Calculated properties

| crystal | symmetry | theory | a [Å] | lattice constant c [Å] | experiment |
|---|---|---|---|---|---|
| PdPb2 | I4/mcm | DFT-PBE | 7.019 | 5.938 | a = 6.849, c = 5.833 Å (CuAl2 type, X-ray diffraction) |